[r2SCAN, from the Fermi surface] Sr-In compound Sr₂In₃ (Fdd2): mean plasma frequency = 2.71 eV
[r2SCAN+rVV10, from the Fermi surface] BaCd (Pm-3m): mean plasma frequency = 4.70 eV
[r2SCAN, from the Fermi surface] Mg-Tl-In compound Mg₆TlIn₃ (P2₁/m): mean plasma frequency = 6.42 eV
[r2SCAN, from the Fermi surface] niobium aluminum carbide (Nb₄AlC₂) (P6₃/mmc): mean plasma frequency = 4.00 eV
[r2SCAN, from the Fermi surface] nickel telluride (Ni₃Te₄) (C2/m): mean plasma frequency = 4.12 eV
[r2SCAN, from the Fermi surface] Ba2PbBiO6 (C2/m): mean plasma frequency = 3.42 eV
[r2SCAN, from the Fermi surface] scandium selenide (Sc₃Se) (Cmcm): mean plasma frequency = 1.98 eV
[r2SCAN, from the Fermi surface] Ti₄CN (P2₁/c): mean plasma frequency = 3.43 eV